{"compound": "phosphosilicate glass with one P to eight Si (modelled as Si32P4O74)", "system": "reaction P-O + NH3 → P-NH2 + H-O of one molecule with one P-O bond, at one 1.56 Å bond picked as typical, with the attacked P bonded to 4 O, and the leaving O to 1 P and 1 Si at an angle of 143° to the bond, before the molecule comes", "method": "r²SCAN+rVV10", "remark": "the glass is a bond-switching model", "q_Bader(attacked P) [e]": 3.77, "QTAIM charge of the leaving O atom [e]": -1.60}
{"compound": "BPSG dielectric containing three boron and two phosphorus atoms per 14 silicon atoms (represented by Si28B6P4O75)", "system": "reaction P=O + NH3 → P(NH2)-OH of one molecule with one P=O bond, at one 1.45 Å bond picked as typical, with the attacked P bonded to O at 1.45, O at 1.57, O at 1.57 and O at 1.60 Å, and the double bond's O to 1 P, with the molecule beside it, before it reacts", "method": "r²SCAN+rVV10", "remark": "the glass is a bond-switching model; other bonds change too", "q_Bader(attacked P) [e]": 3.74, "partial charge on the double bond's oxygen from Bader analysis [e]": -1.46, "Bader charge of the nitrogen from the molecule [e]": -1.31, "Bader charge on the transferred H atom [e]": 0.46}